First-principles data

DD-PBE0 on HSE06 geometries predicts that substitutional fluorine on the oxygen site next to substitutional germanium on the silicon site in alpha-quartz SiO2 [P3_221, trigonal] (charge 0, spin 1/2, about C1 symmetry, nucleus: O with 1 Si at 1.62 Å and 1 Ge at 1.76 Å, 1.76 Å from the atom with the most spin, mean of 2 alike) has an isotropic part of the ¹⁷O hyperfine tensor of -53.1 MHz, an anisotropic part b of the ¹⁷O hyperfine interaction (A∥ = a_iso + 2b) of -18.8 MHz, a ¹⁷O CQ of -5.64 MHz and a Voronoi atomic spin population ρ of 0.104 electrons.
r2SCAN on HSE06 geometries predicts that S on O's site in monoclinic HfO2 [P21/c] (charge +1, spin 1/2, on the O site with 3 Hf at a mean 2.08 Å, about C1 symmetry, nucleus: O with 4 Hf at 2.16 to 2.28 Å, 2.82 Å from the atom with the most spin) (remark: this charge is never the stable one; in a test radical the isotropic part was over 25% off the all-electron value) has an isotropic part of the ¹⁷O hyperfine tensor of -20.7 MHz and an anisotropic part b of the ¹⁷O hyperfine interaction (A∥ = a_iso + 2b) of -8.51 MHz.
PBEsol on HSE06 geometries predicts that substitutional nitrogen on the oxygen site in sapphire (Al2O3) (charge 0, spin 1/2, about C2 symmetry, nucleus: O with 4 Al at 1.86 to 2.02 Å, 2.69 Å from the atom with the most spin, mean of 2 alike) has an isotropic part of the ¹⁷O hyperfine tensor of -10.8 MHz, an anisotropic part b of the ¹⁷O hyperfine interaction (A∥ = a_iso + 2b) of -8.34 MHz, a ¹⁷O CQ of 2.26 MHz and a Voronoi atomic spin population ρ of 0.051 electrons.
r2SCAN on HSE06 geometries predicts that substitutional lanthanum on the hafnium site in ordered Hf0.5Zr0.5O2 [Pc, monoclinic] (polar orthorhombic phase, Hf and Zr in alternate (001) planes, charge +1, spin 1, about C1 symmetry, nucleus: O with 1 O at 2.08 Å, 2 Hf at 2.20 to 2.26 Å and 2 Zr at 2.21 to 2.32 Å, 6.37 Å from the atom with the most spin) (remark: a lower, rearranged state exists; the defect's images may have set the spin's place; in a test radical the isotropic part was over 25% off the all-electron value) has an isotropic part of the ¹⁷O hyperfine tensor of -41.2 MHz and an anisotropic part b of the ¹⁷O hyperfine interaction (A∥ = a_iso + 2b) of -30.6 MHz.
r2SCAN on HSE06 geometries predicts that substitutional cobalt on the gallium site in beta-Ga2O3 [C2/m, monoclinic] (charge +1, spin 1/2, on the Ga site with 6 O at a mean 2.00 Å, about Cs symmetry, nucleus: O with 1 Co at 1.84 Å and 2 Ga at 1.88 Å, 1.84 Å from the atom with the most spin) (remark: in a test radical the isotropic part was over 25% off the all-electron value) has an isotropic part of the ¹⁷O hyperfine tensor of -16.8 MHz and an anisotropic part b of the ¹⁷O hyperfine interaction (A∥ = a_iso + 2b) of -21.2 MHz.
PBEsol on HSE06 geometries gives a vacancy on the titanium sublattice in anatase TiO2 [I4_1/amd, tetragonal] (charge -3, spin 1/2, about C2v symmetry, nucleus: O with 2 Ti at 1.98 Å, with the most spin) (remark: this charge is never the stable one) an isotropic part of the ¹⁷O hyperfine tensor of -24.9 MHz, an anisotropic part b of the ¹⁷O hyperfine interaction (A∥ = a_iso + 2b) of -102 MHz, a ¹⁷O CQ of -11.4 MHz and a Voronoi atomic spin population ρ of 0.715 electrons.
PBEsol on HSE06 geometries gives substitutional nitrogen on the oxygen site next to a vacancy on the zinc sublattice in InGaZnO4 [P2/m, monoclinic] (Ga and Zn ordered in rows, charge -2, spin 1/2, on the O site with 2 Ga and 2 Zn at a mean 2.03 Å, about Cs symmetry, nucleus: O with 2 Ga at 1.82 Å and 1 Zn at 2.15 Å, 3.09 Å from the atom with the most spin) an isotropic part of the ¹⁷O hyperfine tensor of -2.64 MHz, an anisotropic part b of the ¹⁷O hyperfine interaction (A∥ = a_iso + 2b) of -1.98 MHz, a ¹⁷O CQ of -5.23 MHz and a Voronoi atomic spin population ρ of 0.011 electrons.